Crystal & Space group & Theory & Remark & Result \\
\hline
MnFe7 & Cmmm, no. 65 & r2SCAN & doubtful & isotropic shear modulus μ (Hill approximation) 53.86 GPa; aggregate Young's modulus Y (VRH) 144.5 GPa; Poisson's ratio (Hill) 0.342; polycrystalline longitudinal elastic wave velocity vl 5.430 km s⁻¹; S-wave velocity of the polycrystalline material 2.663 km s⁻¹; elastic Debye temperature θD 386.9 K \\
Ge3SSe5 & P31m, no. 157 & PET-MAD-S 1.6+D3(BJ) (machine-learned potential) & - & isotropic shear modulus μ (Hill approximation) 19.53 GPa; aggregate Young's modulus Y (VRH) 51.37 GPa; c11 115.2 GPa; c12 54.84 GPa; c13 13.96 GPa; c33 59.83 GPa \\
ZrHf2Se5S & Cm, no. 8 & SevenNet-0+D3(BJ) (machine-learned potential) & - & isotropic shear modulus μ (Hill approximation) 19.15 GPa; aggregate Young's modulus Y (VRH) 48.18 GPa; maximum phonon frequency at Γ (simulation cell) 284.2 cm^-1; ΔH_mix relative to ZrHf2Se6 (P-31m) and ZrHf2S6 (P-31m) -0.022 meV atom⁻¹; Poisson's ratio (Hill) 0.258 \\
Mg2CdY3PtCu2 & Amm2 & PET-OMat-S (machine-learned potential) & - & isotropic shear modulus μ (Hill approximation) 24.27 GPa; aggregate Young's modulus Y (VRH) 64.87 GPa; maximum phonon frequency at Γ (simulation cell) 269.7 cm^-1; ΔH_mix relative to Mg3Y3PtCu2 (P-62m) and Cd3Y3PtCu2 (P-62m) -8.452 meV atom⁻¹; Poisson's ratio (Hill) 0.337; polycrystalline longitudinal elastic wave velocity vl 3.916 km s⁻¹ \\
Pd3In & Fmmm, no. 69 & PET-OMAD-S (machine-learned potential) & - & isotropic shear modulus μ (Hill approximation) 50.40 GPa; aggregate Young's modulus Y (VRH) 137.0 GPa; Poisson's ratio (Hill) 0.359; polycrystalline longitudinal elastic wave velocity vl 4.457 km s⁻¹; S-wave velocity of the polycrystalline material 2.092 km s⁻¹; elastic Debye temperature θD 280.3 K \\
MgGaAlSe2S2 & C2, no. 5 & PET-MAD-S 1.6 (machine-learned potential) & - & isotropic shear modulus μ (Hill approximation) 23.33 GPa; aggregate Young's modulus Y (VRH) 58.89 GPa; maximum phonon frequency at Γ (simulation cell) 432.4 cm^-1; Poisson's ratio (Hill) 0.262; polycrystalline longitudinal elastic wave velocity vl 4.601 km s⁻¹; S-wave velocity of the polycrystalline material 2.612 km s⁻¹ \\
C7NH3Se & P1, no. 1 & PET-OMat-S+D3(BJ) (machine-learned potential) & - & isotropic shear modulus μ (Hill approximation) 17.61 GPa; aggregate Young's modulus Y (VRH) 44.70 GPa; maximum phonon frequency at Γ (simulation cell) 3124 cm^-1; Poisson's ratio (Hill) 0.270 \\
Cs2AlH5 & P4/mmm, no. 123 & LDA & - & isotropic shear modulus μ (Hill approximation) 18.97 GPa; aggregate Young's modulus Y (VRH) 45.23 GPa; c11 51.39 GPa; c12 -0.18 GPa; c13 15.13 GPa; c33 64.01 GPa \\
ScAgSe2 & P-3m1 & r2SCAN & - & isotropic shear modulus μ (Hill approximation) 21.66 GPa; aggregate Young's modulus Y (VRH) 58.82 GPa; c11 112.8 GPa; c12 49.24 GPa; c13 46.77 GPa; c33 108.4 GPa \\
Pd2Ga2Al & P-3m1, no. 164 & PET-OMat-S (machine-learned potential) & - & isotropic shear modulus μ (Hill approximation) 37.91 GPa; aggregate Young's modulus Y (VRH) 101.8 GPa; c11 154.9 GPa; c12 78.11 GPa; c13 76.72 GPa; c33 208.3 GPa \\
SnSi3 & Cm & PBEsol & - & isotropic shear modulus μ (Hill approximation) 35.39 GPa; aggregate Young's modulus Y (VRH) 89.64 GPa; enthalpy of mixing ΔH_mix with respect to pure Cmcm silicon and Cmcm tin 94.21 meV atom⁻¹; Poisson's ratio (Hill) 0.266; Vickers hardness (empirical model) 5.344 GPa; polycrystalline longitudinal elastic wave velocity vl 5.768 km s⁻¹ \\
TaNbP2 & Pc, no. 7 & MACE-MPA-0 (machine-learned potential) & - & isotropic shear modulus μ (Hill approximation) 122.1 GPa; aggregate Young's modulus Y (VRH) 307.8 GPa; Poisson's ratio (Hill) 0.260; polycrystalline longitudinal elastic wave velocity vl 6.473 km s⁻¹; S-wave velocity of the polycrystalline material 3.684 km s⁻¹; elastic Debye temperature θD 489.0 K \\
Co4PtNi4 & I4/mmm, no. 139 & EAM (force field) & - & isotropic shear modulus μ (Hill approximation) 68.02 GPa; aggregate Young's modulus Y (VRH) 181.8 GPa; c11 301.8 GPa; c12 94.90 GPa; c13 161.5 GPa; c33 229.2 GPa \\
La4Y4Sc & I4/mmm, no. 139 & PET-MAD-S 1.6 (machine-learned potential) & - & isotropic shear modulus μ (Hill approximation) 10.50 GPa; aggregate Young's modulus Y (VRH) 28.45 GPa; c11 56.24 GPa; c12 13.15 GPa; c13 28.52 GPa; c33 39.74 GPa \\
Cu3ScIn2O6 & C2/m, no. 12 & optPBE-vdW & - & isotropic shear modulus μ (Hill approximation) 36.75 GPa; aggregate Young's modulus Y (VRH) 100.2 GPa; ΔH_mix relative to CuInO2 (R-3m) and CuScO2 (R-3m) 19.70 meV atom⁻¹; Poisson's ratio (Hill) 0.364; polycrystalline longitudinal elastic wave velocity vl 5.559 km s⁻¹; S-wave velocity of the polycrystalline material 2.574 km s⁻¹ \\
Y10Ga3As3 & P-62m & MACE-MPA-0 (machine-learned potential) & - & isotropic shear modulus μ (Hill approximation) 38.48 GPa; aggregate Young's modulus Y (VRH) 95.34 GPa; c11 124.4 GPa; c12 48.04 GPa; c13 28.84 GPa; c33 96.53 GPa \\
La2PdGe2 & C2/m & PET-OMAD-S (machine-learned potential) & - & isotropic shear modulus μ (Hill approximation) 34.86 GPa; aggregate Young's modulus Y (VRH) 90.35 GPa; Poisson's ratio (Hill) 0.296; polycrystalline longitudinal elastic wave velocity vl 4.019 km s⁻¹; S-wave velocity of the polycrystalline material 2.164 km s⁻¹; elastic Debye temperature θD 250.7 K \\
LaAuZn2 & Cmcm & MACE-MPA-0 (machine-learned potential) & - & isotropic shear modulus μ (Hill approximation) 24.66 GPa; aggregate Young's modulus Y (VRH) 65.68 GPa; Poisson's ratio (Hill) 0.332; polycrystalline longitudinal elastic wave velocity vl 3.281 km s⁻¹; S-wave velocity of the polycrystalline material 1.646 km s⁻¹; elastic Debye temperature θD 198.3 K \\
NiPdGe & P-62m & MACE-MPA-0 (machine-learned potential) & - & isotropic shear modulus μ (Hill approximation) 28.40 GPa; aggregate Young's modulus Y (VRH) 80.04 GPa; c11 212.2 GPa; c12 178.7 GPa; c13 134.8 GPa; c33 132.6 GPa \\
Sn4Ge10SiC & P1, no. 1 & MACE-MPA-0 (machine-learned potential) & - & isotropic shear modulus μ (Hill approximation) 26.99 GPa; aggregate Young's modulus Y (VRH) 70.70 GPa; maximum phonon frequency at Γ (simulation cell) 462.7 cm^-1; ΔH_mix relative to Sn2Ge5Si (Cm) and Sn2Ge5C (Cm) 5.871 meV atom⁻¹; Poisson's ratio (Hill) 0.309; Vickers hardness (empirical model) 4.076 GPa \\
CsKPt2O4 & Amm2, no. 38 & MACE-MPA-0 (machine-learned potential) & doubtful: it relaxed to a cell whose proportions differ from the given one's by over 8% & isotropic shear modulus μ (Hill approximation) 12.08 GPa; aggregate Young's modulus Y (VRH) 32.51 GPa; Poisson's ratio (Hill) 0.345; polycrystalline longitudinal elastic wave velocity vl 2.960 km s⁻¹; S-wave velocity of the polycrystalline material 1.440 km s⁻¹; elastic Debye temperature θD 171.1 K \\
L12 MnNi3 & Pm-3m & PET-OMat-S (machine-learned potential) & - & isotropic shear modulus μ (Hill approximation) 90.45 GPa; aggregate Young's modulus Y (VRH) 232.0 GPa; c11 246.6 GPa; c12 143.7 GPa; c44 131.9 GPa; Poisson's ratio (Hill) 0.283 \\
In2GaPAs2 & Pm, no. 6 & PBEsol & - & isotropic shear modulus μ (Hill approximation) 31.31 GPa; aggregate Young's modulus Y (VRH) 80.35 GPa; maximum phonon frequency at Γ (simulation cell) 328.0 cm^-1; ΔH_mix relative to In3PAs2 (Pm) and Ga3PAs2 (Pm) 18.95 meV atom⁻¹; Poisson's ratio (Hill) 0.283; Vickers hardness (empirical model) 4.728 GPa \\
BaRuP & P4/nmm, no. 129 & PET-MAD-S 1.6 (machine-learned potential) & - & isotropic shear modulus μ (Hill approximation) 19.41 GPa; aggregate Young's modulus Y (VRH) 49.45 GPa; c11 126.8 GPa; c12 37.05 GPa; c13 10.26 GPa; c33 34.14 GPa \\
BeZnTe2 & P3m1, no. 156 & MACE-MPA-0 (machine-learned potential) & - & isotropic shear modulus μ (Hill approximation) 26.42 GPa; aggregate Young's modulus Y (VRH) 68.24 GPa; c11 92.08 GPa; c12 42.01 GPa; c13 26.77 GPa; c33 115.5 GPa \\
CaCo2SiGe & I4mm, no. 107 & PET-OMat-S (machine-learned potential) & - & isotropic shear modulus μ (Hill approximation) 66.36 GPa; aggregate Young's modulus Y (VRH) 163.0 GPa; c11 190.7 GPa; c12 61.64 GPa; c13 62.18 GPa; c33 151.4 GPa \\
Sr3SiS & Imma, no. 74 & MACE-MPA-0 (machine-learned potential) & - & isotropic shear modulus μ (Hill approximation) 8.03 GPa; aggregate Young's modulus Y (VRH) 22.03 GPa; maximum phonon frequency at Γ (simulation cell) 224.1 cm^-1; Poisson's ratio (Hill) 0.371; polycrystalline longitudinal elastic wave velocity vl 3.550 km s⁻¹; S-wave velocity of the polycrystalline material 1.605 km s⁻¹ \\
Rh2As2TeSe & P21, no. 4 & BEEF-vdW & - & isotropic shear modulus μ (Hill approximation) 69.72 GPa; aggregate Young's modulus Y (VRH) 173.2 GPa; maximum phonon frequency at Γ (simulation cell) 248.8 cm^-1; Poisson's ratio (Hill) 0.242; polycrystalline longitudinal elastic wave velocity vl 5.080 km s⁻¹; S-wave velocity of the polycrystalline material 2.963 km s⁻¹ \\
HfTaGe & I4/mmm, no. 139 & MACE-MPA-0 (machine-learned potential) & - & isotropic shear modulus μ (Hill approximation) 60.15 GPa; aggregate Young's modulus Y (VRH) 160.6 GPa; c11 197.3 GPa; c12 175.3 GPa; c13 107.1 GPa; c33 289.4 GPa \\
Ir2PdGa3 & P4/mmm, no. 123 & PET-OMat-S (machine-learned potential) & - & isotropic shear modulus μ (Hill approximation) 53.58 GPa; aggregate Young's modulus Y (VRH) 146.0 GPa; c11 289.0 GPa; c12 102.3 GPa; c13 152.3 GPa; c33 204.4 GPa \\
Ag12SiGeS2O16 & I-4m2, no. 119 & MACE-MPA-0 (machine-learned potential) & - & isotropic shear modulus μ (Hill approximation) 20.91 GPa; aggregate Young's modulus Y (VRH) 56.83 GPa; maximum phonon frequency at Γ (simulation cell) 977.6 cm^-1; ΔH_mix relative to Ag6SiSO8 (I41/amd) and Ag6GeSO8 (I41/amd) 0.263 meV atom⁻¹; Poisson's ratio (Hill) 0.359; polycrystalline longitudinal elastic wave velocity vl 3.932 km s⁻¹ \\
Y3Zn2Al3 & Cmcm, no. 63 & MACE-MPA-0 (machine-learned potential) & - & isotropic shear modulus μ (Hill approximation) 40.39 GPa; aggregate Young's modulus Y (VRH) 98.81 GPa; Poisson's ratio (Hill) 0.223; polycrystalline longitudinal elastic wave velocity vl 5.009 km s⁻¹; S-wave velocity of the polycrystalline material 2.990 km s⁻¹; elastic Debye temperature θD 351.7 K \\